AM05+U+SOC run on Eu2PdPtGe6 (Amm2) finished: magnetization M = 1.4 μB/atom
LAK run on TiSi2 (titanium disilicide) (P2_1/m) finished: density of states N(E) averaged over approximately EF ± 0.4 eV = 0.258 states/eV per atom
PET-MAD-S 1.6 (machine-learned potential) run on LaZr2Ir2 (I4/mmm) finished: isotropic shear modulus μ (Hill approximation) = 18.92 GPa, polycrystalline Young's modulus (Hill) = 53.79 GPa, C11 = 168.0 GPa, C12 = 94.41 GPa, C13 = 85.97 GPa, C33 = 163.2 GPa
PBEsol run on Ga2BP3 (Cmc2_1), -1.5% uniaxial strain parallel to [010] (remark: without LO-TO splitting) finished: highest phonon wavenumber at q = 0 (without LO–TO splitting) = 713 cm⁻¹